r2SCAN shifted to the HSE06 gap run on LiCaMoO4Cl [P2_1/m] finished: direct-transition absorption onset at α = 1 × 10⁴ cm⁻¹ = 5.78 eV, calculated absorption onset energy minus bandgap = 0.16 eV, direct-transition absorption onset at α = 10 × 10⁴ cm⁻¹ = 5.98 eV, direct absorption coefficient at 589 nm = 0.00 per μm, ideal solar conversion efficiency of a 0.5 micron thick PV cell without phonon-assisted absorption = 0.0 %
r2SCAN shifted to the HSE06 gap run on Rb2PrGdO4 [P-3m1] (remark: 4f levels left out) finished: direct-transition absorption onset at α = 1 × 10⁴ cm⁻¹ = 5.10 eV, calculated absorption onset energy minus bandgap = 0.21 eV, direct-transition absorption onset at α = 10 × 10⁴ cm⁻¹ = 5.39 eV, direct absorption coefficient at 589 nm = 0.00 per μm, ideal solar conversion efficiency of a 0.5 micron thick PV cell without phonon-assisted absorption = 0.0 %
r2SCAN shifted to the HSE06 gap run on PON [Cc] finished: direct-transition absorption onset at α = 1 × 10⁴ cm⁻¹ = 6.65 eV, calculated absorption onset energy minus bandgap = 0.29 eV, direct-transition absorption onset at α = 10 × 10⁴ cm⁻¹ = 7.13 eV, direct absorption coefficient at 589 nm = 0.00 per μm, ideal solar conversion efficiency of a 0.5 micron thick PV cell without phonon-assisted absorption = 0.0 %
r2SCAN shifted to the HSE06 gap run on rhombohedral HoOF (remark: 4f levels left out) finished: direct-transition absorption onset at α = 1 × 10⁴ cm⁻¹ = 6.78 eV, calculated absorption onset energy minus bandgap = 0.02 eV, direct-transition absorption onset at α = 10 × 10⁴ cm⁻¹ = 7.81 eV, direct absorption coefficient at 589 nm = 0.00 per μm, ideal solar conversion efficiency of a 0.5 micron thick PV cell without phonon-assisted absorption = 0.0 %
r2SCAN+rVV10 shifted to the HSE06 gap run on Cs2PdBr2Cl2 [Cmmm] finished: direct-transition absorption onset at α = 1 × 10⁴ cm⁻¹ = 3.89 eV, calculated absorption onset energy minus bandgap = 0.98 eV, direct-transition absorption onset at α = 10 × 10⁴ cm⁻¹ = 4.27 eV, direct absorption coefficient at 589 nm = 0.00 per μm, ideal solar conversion efficiency of a 0.5 micron thick PV cell without phonon-assisted absorption = 0.6 %
r2SCAN+U shifted to the HSE06 gap run on RbGdMnO3 [Cmcm] finished: direct-transition absorption onset at α = 1 × 10⁴ cm⁻¹ = 3.33 eV, calculated absorption onset energy minus bandgap = 0.59 eV, direct-transition absorption onset at α = 10 × 10⁴ cm⁻¹ = 4.65 eV, direct absorption coefficient at 589 nm = 0.00 per μm, ideal solar conversion efficiency of a 0.5 micron thick PV cell without phonon-assisted absorption = 1.6 %
r2SCAN+U shifted to the HSE06 gap run on MgFe2(PO4)2(OH)2·8H2O [P-1] finished: direct-transition absorption onset at α = 1 × 10⁴ cm⁻¹ = 3.87 eV, calculated absorption onset energy minus bandgap = 0.03 eV, direct-transition absorption onset at α = 10 × 10⁴ cm⁻¹ = 4.43 eV, direct absorption coefficient at 589 nm = 0.00 per μm, ideal solar conversion efficiency of a 0.5 micron thick PV cell without phonon-assisted absorption = 0.1 %
r2SCAN shifted to the HSE06 gap run on AgCdRhF6 [P4_2nm] finished: direct-transition absorption onset at α = 1 × 10⁴ cm⁻¹ = 3.44 eV, calculated absorption onset energy minus bandgap = 0.14 eV, direct-transition absorption onset at α = 10 × 10⁴ cm⁻¹ = 3.78 eV, direct absorption coefficient at 589 nm = 0.00 per μm, ideal solar conversion efficiency of a 0.5 micron thick PV cell without phonon-assisted absorption = 1.5 %
r2SCAN+rVV10 shifted to the HSE06 gap run on C10H12N2NiO6S2 [P-1] finished: direct-transition absorption onset at α = 1 × 10⁴ cm⁻¹ = 3.87 eV, calculated absorption onset energy minus bandgap = 0.07 eV, direct-transition absorption onset at α = 10 × 10⁴ cm⁻¹ = 4.65 eV, direct absorption coefficient at 589 nm = 0.00 per μm, ideal solar conversion efficiency of a 0.5 micron thick PV cell without phonon-assisted absorption = 0.1 %
r2SCAN+U shifted to the HSE06 gap run on ZnCo(PO4)(OH) [P-1] finished: direct-transition absorption onset at α = 1 × 10⁴ cm⁻¹ = 4.93 eV, calculated absorption onset energy minus bandgap = 0.50 eV, direct-transition absorption onset at α = 10 × 10⁴ cm⁻¹ = 6.63 eV, direct absorption coefficient at 589 nm = 0.00 per μm, ideal solar conversion efficiency of a 0.5 micron thick PV cell without phonon-assisted absorption = 0.0 %
r2SCAN+rVV10 shifted to the HSE06 gap run on C2H4AlCl4Cu [Pna21] finished: direct-transition absorption onset at α = 1 × 10⁴ cm⁻¹ = 5.44 eV, calculated absorption onset energy minus bandgap = 0.06 eV, direct-transition absorption onset at α = 10 × 10⁴ cm⁻¹ = 5.58 eV, direct absorption coefficient at 589 nm = 0.00 per μm, ideal solar conversion efficiency of a 0.5 micron thick PV cell without phonon-assisted absorption = 0.0 %
r2SCAN+rVV10 shifted to the HSE06 gap run on RbBBr4 [Pmn2_1] finished: direct-transition absorption onset at α = 1 × 10⁴ cm⁻¹ = 6.24 eV, calculated absorption onset energy minus bandgap = 0.31 eV, direct-transition absorption onset at α = 10 × 10⁴ cm⁻¹ = 6.64 eV, direct absorption coefficient at 589 nm = 0.00 per μm, ideal solar conversion efficiency of a 0.5 micron thick PV cell without phonon-assisted absorption = 0.0 %
r2SCAN+rVV10 shifted to the HSE06 gap run on PHSF2 [P2_1/c] finished: direct-transition absorption onset at α = 1 × 10⁴ cm⁻¹ = 5.63 eV, calculated absorption onset energy minus bandgap = 0.01 eV, direct-transition absorption onset at α = 10 × 10⁴ cm⁻¹ = 5.94 eV, direct absorption coefficient at 589 nm = 0.00 per μm, ideal solar conversion efficiency of a 0.5 micron thick PV cell without phonon-assisted absorption = 0.0 %
r2SCAN shifted to the HSE06 gap + spin-orbit coupling run on Bi3TiNbO9 [P21] finished: direct-transition absorption onset at α = 1 × 10⁴ cm⁻¹ = 3.96 eV, calculated absorption onset energy minus bandgap = 0.24 eV, direct-transition absorption onset at α = 10 × 10⁴ cm⁻¹ = 4.46 eV, direct absorption coefficient at 589 nm = 0.00 per μm, ideal solar conversion efficiency of a 0.5 micron thick PV cell without phonon-assisted absorption = 0.1 %
r2SCAN shifted to the HSE06 gap run on CaCuGe2O6 [C2/c] finished: direct-transition absorption onset at α = 1 × 10⁴ cm⁻¹ = 3.65 eV, calculated absorption onset energy minus bandgap = 0.19 eV, direct-transition absorption onset at α = 10 × 10⁴ cm⁻¹ = 3.79 eV, direct absorption coefficient at 589 nm = 0.00 per μm, ideal solar conversion efficiency of a 0.5 micron thick PV cell without phonon-assisted absorption = 0.6 %
r2SCAN+U shifted to the HSE06 gap run on BaCe(CO3)2F [R-3m] finished: direct-transition absorption onset at α = 1 × 10⁴ cm⁻¹ = 6.35 eV, calculated absorption onset energy minus bandgap = 1.79 eV, direct-transition absorption onset at α = 10 × 10⁴ cm⁻¹ = 7.88 eV, direct absorption coefficient at 589 nm = 0.00 per μm, ideal solar conversion efficiency of a 0.5 micron thick PV cell without phonon-assisted absorption = 0.0 %
r2SCAN shifted to the HSE06 gap run on BiHfNbO6 [P4_2nm] finished: direct-transition absorption onset at α = 1 × 10⁴ cm⁻¹ = 3.62 eV, calculated absorption onset energy minus bandgap = 0.15 eV, direct-transition absorption onset at α = 10 × 10⁴ cm⁻¹ = 3.72 eV, direct absorption coefficient at 589 nm = 0.00 per μm, ideal solar conversion efficiency of a 0.5 micron thick PV cell without phonon-assisted absorption = 0.9 %
r2SCAN shifted to the HSE06 gap run on K2BaCeO4 [P2/m] finished: direct-transition absorption onset at α = 1 × 10⁴ cm⁻¹ = 4.28 eV, calculated absorption onset energy minus bandgap = 0.33 eV, direct-transition absorption onset at α = 10 × 10⁴ cm⁻¹ = 4.63 eV, direct absorption coefficient at 589 nm = 0.00 per μm, ideal solar conversion efficiency of a 0.5 micron thick PV cell without phonon-assisted absorption = 0.0 %
r2SCAN shifted to the HSE06 gap run on Pb3MgTa2O9 [P-3m1] finished: direct-transition absorption onset at α = 1 × 10⁴ cm⁻¹ = 3.76 eV, calculated absorption onset energy minus bandgap = 0.01 eV, direct-transition absorption onset at α = 10 × 10⁴ cm⁻¹ = 4.54 eV, direct absorption coefficient at 589 nm = 0.00 per μm, ideal solar conversion efficiency of a 0.5 micron thick PV cell without phonon-assisted absorption = 0.4 %
r2SCAN shifted to the HSE06 gap run on Li2B3O4F3 [P2_12_12_1] finished: direct-transition absorption onset at α = 1 × 10⁴ cm⁻¹ = 9.28 eV, calculated absorption onset energy minus bandgap = 0.80 eV, direct-transition absorption onset at α = 10 × 10⁴ cm⁻¹ = 9.88 eV, direct absorption coefficient at 589 nm = 0.00 per μm, ideal solar conversion efficiency of a 0.5 micron thick PV cell without phonon-assisted absorption = 0.0 %
r2SCAN+U shifted to the HSE06 gap run on KMn(HCO2)3 [C2/c] finished: direct-transition absorption onset at α = 1 × 10⁴ cm⁻¹ = 5.14 eV, calculated absorption onset energy minus bandgap = 0.04 eV, direct-transition absorption onset at α = 10 × 10⁴ cm⁻¹ = 5.41 eV, direct absorption coefficient at 589 nm = 0.00 per μm, ideal solar conversion efficiency of a 0.5 micron thick PV cell without phonon-assisted absorption = 0.0 %
r2SCAN+rVV10 shifted to the HSE06 gap run on KHCl2 [I4/mcm] finished: direct-transition absorption onset at α = 1 × 10⁴ cm⁻¹ = 7.04 eV, calculated absorption onset energy minus bandgap = 0.03 eV, direct-transition absorption onset at α = 10 × 10⁴ cm⁻¹ = 7.84 eV, direct absorption coefficient at 589 nm = 0.00 per μm, ideal solar conversion efficiency of a 0.5 micron thick PV cell without phonon-assisted absorption = 0.0 %
r2SCAN+rVV10 shifted to the HSE06 gap run on LiBaYBr6 [P-31c] finished: direct-transition absorption onset at α = 1 × 10⁴ cm⁻¹ = 5.68 eV, calculated absorption onset energy minus bandgap = 0.08 eV, direct-transition absorption onset at α = 10 × 10⁴ cm⁻¹ = 5.79 eV, direct absorption coefficient at 589 nm = 0.00 per μm, ideal solar conversion efficiency of a 0.5 micron thick PV cell without phonon-assisted absorption = 0.0 %
r2SCAN+U+rVV10 shifted to the HSE06 gap run on Mn(H2PO4)2·2H2O [P2_1/c] finished: direct-transition absorption onset at α = 1 × 10⁴ cm⁻¹ = 6.78 eV, calculated absorption onset energy minus bandgap = 1.00 eV, direct-transition absorption onset at α = 10 × 10⁴ cm⁻¹ = 8.53 eV, direct absorption coefficient at 589 nm = 0.00 per μm, ideal solar conversion efficiency of a 0.5 micron thick PV cell without phonon-assisted absorption = 0.0 %